Computed values

Y3Sc2Ga3O12 [P31m] by r2SCAN meta-GGA -> shear modulus 81 GPa, Young's modulus 210 GPa; vs expt.: Y3Sc2Ga3O12 (garnet, Ia-3d): Young's modulus = 218 GPa (single crystal, Nd,Cr-doped laser crystal)
orthorhombic CaGdAlO<sub>4</sub> (calcium gadolinium aluminum oxide) [Cmcm] by r2SCAN meta-GGA -> density 6.02 g/cm³, energy above competing phases 13 meV/atom, cohesive energy 6.47 eV/atom
triclinic K<sub>7</sub>Ga<sub>9</sub>S<sub>16</sub> [P1] by r2SCAN+rVV10 -> density 3.01 g/cm³, energy above competing phases 28 meV/atom, cohesive energy 3.76 eV/atom
trigonal Ir<sub>9</sub>Pt<sub>12</sub>Cu<sub>2</sub>Zn<sub>4</sub> [P-31m] by DFT-LDA -> formation energy -0.2 eV/atom
TlPF6 [R-3] by r2SCAN+rVV10 -> shear modulus 9 GPa, Young's modulus 24 GPa
CsAlTe2 [C2/c] by HSE06 hybrid DFT -> volume 43 Å³/atom
trigonal AgHf<sub>8</sub>C<sub>4</sub>Br<sub>8</sub> [P-3m1] by DFT (PBEsol) -> volume 20 Å³/atom
trigonal KTa<sub>6</sub>Se<sub>8</sub> [P-3] by r2SCAN meta-GGA -> net magnetic moment 0.0 μB/atom
monoclinic Zr<sub>2</sub>O<sub>3</sub>I<sub>2</sub> [C2/m] by HSE06 hybrid DFT -> theoretical least direct gap 2.53 eV, theoretical band gap with spin-orbit coupling 2.13 eV
anti-K2NiF4-type Ca<sub>4</sub>As<sub>2</sub>O, (001) face by r2SCAN+rVV10 -> ionization energy 3.6 eV
SnSi7 [P63mc] by r2SCAN+rVV10 -> bulk modulus 89 GPa
cubic Ni<sub>17</sub>B<sub>8</sub> [Fm-3m], (111) face by r2SCAN meta-GGA (remark: on (111), next to Ni) -> barrier to splitting gaseous CH4 in r2SCAN 0.15 eV, barrier to splitting adsorbed CH4 in r2SCAN 0.60 eV, transition-state energy for splitting CH4 in r2SCAN 0.15 eV, energy of CH4's fragments side by side in r2SCAN 0.00 eV
sodalite-type Na<sub>4</sub>Ga<sub>3</sub>Ge<sub>3</sub>O<sub>12</sub>(BH<sub>4</sub>) by r2SCAN meta-GGA -> bulk modulus 53 GPa
stannite Cu2HgSnTe4 by r2SCAN+rVV10 -> bulk modulus 52 GPa
Be2GeSiAs4 [I-4] by HSE06 hybrid DFT -> theoretical least direct gap 1.71 eV, theoretical band gap with spin-orbit coupling 1.14 eV, density 4.51 g/cm³, energy above competing phases 1 meV/atom
Co16Al14SiB [Cm] by r2SCAN meta-GGA -> volume 11 Å³/atom
KHf2Se4 [Cmcm] by r2SCAN+rVV10, harmonic -> lowest optical phonon at Γ (negative if imaginary) by r2SCAN 28 cm⁻¹, highest phonon at Γ without the LO shift by r2SCAN 235 cm⁻¹, lowest phonon among the waves that double the cell (negative if imaginary) by r2SCAN 11 cm⁻¹, most imaginary phonon (negative, or 0 if there is none) by r2SCAN 0 cm⁻¹, top of the phonon spectrum by r2SCAN 243 cm⁻¹, mean phonon frequency by r2SCAN 130 cm⁻¹
orthorhombic Cs<sub>2</sub>SnO<sub>3</sub> (cesium stannate) [Cmc2<sub>1</sub>] by r2SCAN meta-GGA -> theoretical band gap 2.7 eV
wurtzite-derived zinc silicon nitride, Zn interstitial by the study of a defect (r2SCAN, against HSE06's band edges) -> defect's formation energy in mid-gap, under the growth that favours it 5.10 eV, interstitial's formation energy in mid-gap, from its element 5.10 eV
orthorhombic Cu<sub>24</sub>Ge<sub>7</sub>Se [Imm2] by DFT (PBEsol) -> density 8.89 g/cm³, energy above competing phases 29 meV/atom, states at Fermi level 0.25 per eV per atom
rhombohedral PdHf<sub>8</sub>As<sub>4</sub>Te<sub>8</sub> [R-3m] by r2SCAN meta-GGA -> bulk modulus 58 GPa
NiAl2O4 [Imma], (110) surface by r2SCAN meta-GGA -> surface energy 1.8 J/m2
LaReBeB3 [Cmmm], (110) surface by r2SCAN meta-GGA -> work function 3.4 eV
orthorhombic LaCoGe<sub>2</sub> [Cmcm], (130) face by r2SCAN meta-GGA -> work function 4.1 eV
hexagonal Y<sub>5</sub>Ir<sub>3</sub> [P6<sub>3</sub>/mcm] by r2SCAN meta-GGA -> formation energy -0.8 eV/atom
tetragonal ordered Ga<sub>0.5</sub>Al<sub>0.5</sub>Sb [I-42d] by QSGW -> least direct gap by QSGW 1.86 eV
orthorhombic ordered In<sub>0.3</sub>Al<sub>0.7</sub>Sb [C222] by r2SCAN+rVV10 -> formation energy -0.2 eV/atom
Li6MgTe4 [Cmcm], (110) surface, against: InP by r2SCAN+rVV10 (remark: from the mean of two faces 0.5 eV apart) -> semilocal ionisation energy 5.05 eV, semilocal electron affinity 2.14 eV
FePd5 [Cmmm], (100) surface by r2SCAN meta-GGA -> work function 4.8 eV
rhombohedral CsY<sub>3</sub>Hf<sub>2</sub>O<sub>9</sub> [R-3m] by HSE06 hybrid DFT -> theoretical band gap 4.3 eV
orthorhombic Sn<sub>11</sub>SiO<sub>24</sub> [Cmmm], slab: large by r2SCAN meta-GGA (remark: −1.78 eV on another face) -> adsorption energy of NH3 by r2SCAN -2.17 eV
Nb3Al2C2 [P-6m2] by r2SCAN meta-GGA -> formation energy -0.4 eV/atom